PBEsol predicts that Al₄In₂AsPSb₄ [Cm] (+3.38% shear strain between [001] and [010]) (remark: doubtful: the k-mesh, or the interpolation on it, may be too coarse) has a strain energy of 2.293 meV/atom and a shear stress component of 0.850 GPa. PBEsol gives Ga₅InAl₂As₇Sb [Pm] (+0.5% uniaxial strain along [001]) a strain energy of 0.192 meV/atom and a longitudinal stress in uniaxial tension (+) or compression (−) of 0.549 GPa. PBEsol gives NbTa₃K₄O₁₂ [Im3̄m] (+1% biaxial strain in the (111) plane) a strain energy of 2.652 meV/atom and a mean in-plane stress σ_∥ (positive = tensile) of 3.470 GPa. MACE-MPA-0 (machine-learned potential) gives Sn₂Rh [I4/mcm] (+2% biaxial strain in the (110) plane) a strain energy of 9.729 meV/atom and a mean in-plane stress σ_∥ (positive = tensile) of 3.683 GPa. PET-OMat-S (machine-learned potential) gives GaMn₆Ge [P4/mmm] (-2% biaxial strain in the (100) plane) a strain energy of 3.407 meV/atom and a mean in-plane stress σ_∥ (positive = tensile) of -2.532 GPa. PET-OMat-S (machine-learned potential) gives stannite CdCu₂SiTe₄ [I4̄2m] (+1.2% biaxial strain in the (110) plane) a strain energy of 2.169 meV/atom and a mean in-plane stress σ_∥ (positive = tensile) of 0.998 GPa. PET-MAD-S 1.6 (machine-learned potential) gives B19 TiPt [Pmma] (+2% biaxial strain in the (100) plane, other dimensions held) a strain energy of 15.01 meV/atom and a mean in-plane stress σ_∥ (positive = tensile) of 7.317 GPa. r2SCAN gives YAu2GaAl [P4/nmm] (-1.6% biaxial strain in the (001) plane) (remark: doubtful) a strain energy of 3.818 meV/atom. PET-OMat-S (machine-learned potential) predicts that NbAlMo6 [P4/mmm] (+1.5% biaxial strain in the (001) plane) has a strain energy of 6.519 meV/atom and a mean in-plane stress σ_∥ (positive = tensile) of 4.324 GPa. PET-OMAD-S (machine-learned potential) gives HgCuAgGeTe₄ [I4̄] (-0.8% uniaxial strain along [110]) a strain energy of 0.250 meV/atom and a longitudinal stress in uniaxial tension (+) or compression (−) of -0.333 GPa. r2SCAN gives Ag₂GeSiTe₄ [Fmm2] (-1% uniaxial strain along [001]) a strain energy of 0.272 meV/atom and a longitudinal stress in uniaxial tension (+) or compression (−) of -0.255 GPa. PET-OMAD-S (machine-learned potential) predicts that pyrite-type GeN2 [Pa-3] (-1% biaxial strain in the (001) plane) has a strain energy of 3.100 meV/atom and a mean in-plane stress σ_∥ (positive = tensile) of -5.866 GPa. PBEsol gives SnGe2C3Si2 [P1] (-1.2% biaxial strain in the (001) plane) a strain energy of 3.398 meV/atom and a mean in-plane stress σ_∥ (positive = tensile) of -3.113 GPa. PET-OMat-S (machine-learned potential) gives Ga₅InAsSb₅ [P3m1] (+2.4% uniaxial strain along [0001], other dimensions held) a strain energy of 4.844 meV/atom and a longitudinal stress in uniaxial tension (+) or compression (−) of 2.080 GPa. AM05 predicts that MgZnSSe [R3m] (-1% biaxial strain in the (10-10) plane) has a strain energy of 1.332 meV/atom and a mean in-plane stress σ_∥ (positive = tensile) of -0.935 GPa. PET-OMat-S (machine-learned potential) predicts that CuNpPO [P4/nmm] (+0.8% uniaxial strain along [001]) has a strain energy of 0.311 meV/atom and a longitudinal stress in uniaxial tension (+) or compression (−) of 0.901 GPa. SevenNet-0 (machine-learned potential) predicts that layered NbLiO₂ (-1.2% uniaxial strain along [11-20]) has a strain energy of 0.789 meV/atom and a longitudinal stress in uniaxial tension (+) or compression (−) of -2.119 GPa. MACE-MPA-0 (machine-learned potential) predicts that Pd₅Ni₇Ti₂Sc₂ [I4̄2m] (-3% biaxial strain in the (001) plane) has a strain energy of 20.18 meV/atom and a mean in-plane stress σ_∥ (positive = tensile) of -8.122 GPa. PET-MAD-S 1.6+D3(BJ) (machine-learned potential) predicts that Al₄CdSb₄Se [R3m] (+2.4% uniaxial strain along [11-20]) has a strain energy of 3.455 meV/atom and a longitudinal stress in uniaxial tension (+) or compression (−) of 1.605 GPa. MACE-MPA-0 (machine-learned potential) predicts that wurtzite-derived β-GaCuO₂ (-1.6% biaxial strain in the (010) plane) has a strain energy of 1.871 meV/atom and a mean in-plane stress σ_∥ (positive = tensile) of -1.085 GPa. SCAN predicts that PbTe [P6₃/mmc] (+2% uniaxial strain along [0001]) has a strain energy of 2.076 meV/atom and a longitudinal stress in uniaxial tension (+) or compression (−) of 1.023 GPa. optB88-vdW gives ZnCd₃S₂Te₂ [R3m] (+1% biaxial strain in the (0001) plane) a strain energy of 1.760 meV/atom and a mean in-plane stress σ_∥ (positive = tensile) of 0.804 GPa. r2SCAN gives In6GaAs6Sb [R3m] (+3.6% biaxial strain in the (0001) plane) a strain energy of 25.00 meV/atom and a mean in-plane stress σ_∥ (positive = tensile) of 3.688 GPa. PBEsol gives NiYSb [F4̄3m] (+0.8% biaxial strain in the (001) plane) a strain energy of 1.558 meV/atom. GFN1-xTB (tight binding) gives Ge₇Si [P4̄m2] (-0.8% biaxial strain in the (001) plane) a strain energy of 1.024 meV/atom and a mean in-plane stress σ_∥ (positive = tensile) of -0.874 GPa. MACE-MPA-0 (machine-learned potential) gives K2AgCl [Cmcm] (+4.5% shear strain between [001] and [100]) a strain energy of 1.456 meV/atom and a shear stress component of 0.296 GPa. PET-OMat-S (machine-learned potential) gives Ni₅Co₄Fe₃ [Pmm2] (+1.5% biaxial strain in the (001) plane) a strain energy of 2.925 meV/atom and a mean in-plane stress σ_∥ (positive = tensile) of 2.757 GPa. MACE-MPA-0 (machine-learned potential) gives CuIr₃Zr₂Si₄ [P4̄m2] (+2% biaxial strain in the (001) plane) a strain energy of 2.913 meV/atom and a mean in-plane stress σ_∥ (positive = tensile) of 1.679 GPa. PET-OMAD-S (machine-learned potential) predicts that Ga₄Ti₃ [Immm] (+1% uniaxial strain along [100]) has a strain energy of 0.492 meV/atom and a longitudinal stress in uniaxial tension (+) or compression (−) of 1.038 GPa. r2SCAN predicts that SiGe₄ [R3̄m] (+2% biaxial strain in the (11-20) plane, other dimensions held) has a strain energy of 9.344 meV/atom and a mean in-plane stress σ_∥ (positive = tensile) of 3.655 GPa. PBEsol predicts that Ir₂TiWO₈ [Cmm2] (-1% biaxial strain in the (100) plane) has a strain energy of 4.419 meV/atom and a mean in-plane stress σ_∥ (positive = tensile) of -6.227 GPa. PET-OMat-S (machine-learned potential) predicts that CoFeSi [P3m1] (+2% biaxial strain in the (11-20) plane) has a strain energy of 8.939 meV/atom and a mean in-plane stress σ_∥ (positive = tensile) of 6.268 GPa.